We ran HSE06 on an O vacancy with added N near the interface of SiO2 on the polar faces of 4H-SiC (0.9 Å into the amorphous SiO2 from interface 1, the Si face, (0001), of 4H-SiC against SiO2) (remark: one site in one model; not checked against measurements) and found that its passivation reaction energy referenced to N₂ molecules, with the Fermi level at midgap of 4H-SiC (negative = exothermic) is -0.64 eV and its passivation energy using NH₃, liberating 3/2 H₂, negative when exothermic, with E_F at gap centre of 4H-SiC is 0.47 eV.

When a Se vacancy plus one N atom near the interface of amorphous Al₂O₃ on monolayer WSe₂ (at a depth of 1.6 Å in single-layer WSe₂ from interface 1) is calculated with r2SCAN+rVV10 (remark: one site in one model; includes a wider rearrangement of the stack; not checked against measurements), the passivation energy relative to molecular N₂, E_F at mid-gap of single-layer WSe₂, negative when exothermic is -2.24 eV and the passivation reaction energy (negative if exothermic) from NH3, releasing 3/2 H2 (Fermi level at mid-gap of monolayer WSe2) is -1.25 eV.

We ran HSE06 on defect complex of an oxygen vacancy and an added nitrogen atom near the a-HfO₂/a-InGaZn₄O₇ heterointerface (0.2 Å from interface 1 on the amorphous HfO₂ side) (remark: one site in one model; the defect moves or rebonds away from this site; a lower structure may be missing; the passivant doesn't stay bonded at the defect; a nearby site is lower; a lower state of another sort isn't counted; includes a wider rearrangement of the stack; not checked against measurements) and found that its reaction energy for defect passivation using N₂ molecules as source or sink of atoms, Fermi level at the middle of the amorphous InGaZn₄O₇ band gap (exothermic negative) is 0.87 eV and its energy change on passivation from NH₃, evolving 3/2 H₂, with the Fermi level at midgap of amorphous InGaZn₄O₇ (exothermic < 0) is 1.99 eV.

We ran r2SCAN on oxygen-vacancy–nitrogen complex near the amorphous SiO₂/amorphous InGaZnO₄ interface (model no. 2) (0.5 Å from interface 2 on the amorphous SiO₂ side) (remark: one site in one model; includes a wider rearrangement of the stack; not checked against measurements) and found that its reaction energy for defect passivation using N₂ molecules as source or sink of atoms, Fermi level at the middle of the amorphous InGaZnO₄ band gap (exothermic negative) is 1.29 eV and its energy change on passivation from NH₃, evolving 3/2 H₂, with the Fermi level at midgap of amorphous InGaZnO₄ (exothermic < 0) is 2.28 eV.